DFT results

| crystal | symmetry | method | result |
|---|---|---|---|
| La₂Pd₃Zn₄In | P4̄m2 | DFT (r2SCAN) | NN Pd–Zn separation 2.55 angstrom; NN Zn–In separation 2.66 angstrom; NN La–Pd separation 3.22 angstrom |
| Pb₃GeBr₆Cl₂ | C2/m | r2SCAN+rVV10 | NN Ge–Br separation 2.81 angstrom; NN Pb–Cl separation 2.88 angstrom |
| Hf₃AuN | Pm3̄m | DFT (r2SCAN) | NN Hf–N separation 2.19 angstrom; NN Hf–Au separation 3.10 angstrom |
| Hf₅FeRu₄ | P4/mmm | DFT (r2SCAN) | NN Hf–Fe separation 2.74 angstrom; NN Hf–Ru separation 2.78 angstrom |
| Ba₆Mg₅Ag | Cmmm | DFT (r2SCAN) | NN Ba–Ag separation 3.61 angstrom; NN Ba–Mg separation 3.64 angstrom |
| C₁₄H₁₀CuN₂O₁₁Sr | P1̄ | r2SCAN+rVV10 | NN Sr–O separation 2.48 angstrom |
| NiRh2Al4 | R-3m | DFT (r2SCAN) | NN Rh–Al separation 2.46 angstrom; NN Ni–Al separation 2.58 angstrom |
| Mn₆ZnGe₆ | P6/mmm | DFT (r2SCAN) | NN Mn–Ge separation 2.52 angstrom; NN Zn–Ge separation 2.54 angstrom |